## tetragonal ordered Ga0.5Al0.5Sb (I-42d)
an optimally tuned hybrid (PBE-based, with a spin-orbit correction) results
calculated difference between the minimum direct gap and the fundamental gap with the optimally tuned hybrid functional: 0.11 eV

## WN2 (P-6m2)
hybrid DFT (HSE06) results
calculated minimum vertical gap between the valence and conduction bands: 1.99 eV

## Li15CuAl16O32 (P2)
hybrid DFT (HSE06) results
volumetric mass density: 2.75 g/cm3
energy above the convex hull of competing phases: 12 meV per atom

## rhombohedral Li4Zr4O3 (R-3m)
DFT (r2SCAN) results
E_form: -1.56 eV/atom